Within PBE, GeHfO₈Si₂ in Pmmm (under uniaxial strain of +2.4% in the [100] direction) is found to have an electron effective mass of 0.37 electron masses.
Sn2GeSeTe2 in P3m1 (-0.5% biaxial strain in the (0001) plane) was studied in LDA (remark: doubtful: the gap is so narrow that the bands may be inverted), where its electron effective mass equals 0.12 electron masses.
Within GLLB-SC, Al₃InN₄ in P3m1 (at a pressure of 5 GPa) is found to have an electron effective mass of 0.33 electron masses.
Within PW91, CuO₃Ta in R3̄c is found to have an electron effective mass of 0.56 electron masses.
Within PBE, CaF₂ in Fm3̄m is found to have an electron effective mass of 0.55 electron masses.
Within PBE+D3(BJ), GeMgO₂ in P2₁/m is found to have an electron effective mass of 0.82 electron masses.
Within PBEsol, Cd3Mg3S5Se in P3m1 is found to have an electron effective mass of 0.18 electron masses.
Zn2SnSiO6 in R3 was studied in PBEsol, where its electron effective mass equals 0.23 electron masses.
Within PBE, AlNbO4 in I-4m2 (remark: doubtful) is found to have an electron effective mass of 0.55 electron masses.
Ba₂FN in P3̄m1 was studied in PBEsol, where its electron effective mass equals 0.61 electron masses.
tetragonal BiOBr in P4/nmm (+2.4% biaxial strain in the (001) plane, other dimensions held) was studied in PBE+D3(BJ), where its electron effective mass equals 0.38 electron masses.
PtS₄Sn in P3̄m1 ((0001) biaxial strain, ε = +1%) was studied in PBE+D3(BJ), where its electron effective mass equals 0.40 electron masses.
Within SCAN, Pb2HfTiO6 in P4mm (remark: doubtful) is found to have an electron effective mass of 0.51 electron masses.
BaCaO₆Zr₂ in P4/mmm was studied in PBE, where its electron effective mass equals 0.51 electron masses.
Within PBE+D3, orthorhombic tridymite (SiO2) in C2221 (+2% uniaxial strain along [010], other dimensions held) is found to have an electron effective mass of 0.56 electron masses. When SiO2 (amorphous) is measured, the electron mass is 0.5 m_e (film, tunnelling effective mass, thermally grown thin oxide, Fowler-Nordheim tunnelling).
Within optB88-vdW, GeO₄Sn in C2 is found to have an electron effective mass of 0.68 electron masses.
Al₂GaInSe₆ in Cm was studied in PBE, where its electron effective mass equals 0.17 electron masses.
cubic BaO₃Ti ((001) biaxial strain, ε = -3%) was studied in PBEsol, where its electron effective mass equals 0.56 electron masses. Experimentally, unstrained BaO3Ti (P4mm) has an electron mass of 6.5 m_e.
O₆Sb₂Sn in R3 (under uniaxial strain of +1% in the [112̄0] direction) was studied in PBE+D3(BJ), where its electron effective mass equals 1.32 electron masses.
SrCaTi2O6 in Cmcm (-1% biaxial strain in the (001) plane) was studied in PBE (remark: doubtful), where its electron effective mass equals 0.67 electron masses.
Within r2SCAN, CoSiV in F4̄3m is found to have an electron effective mass of 0.38 electron masses.
GeSiS4 in I-4 was studied in WC, where its electron effective mass equals 0.62 electron masses.
AlAs₂Ga₂Sb in Cm was studied in PBE, where its electron effective mass equals 0.03 electron masses.
Within PBEsol, β-Lu₂O₇Si₂ is found to have an electron effective mass of 0.46 electron masses.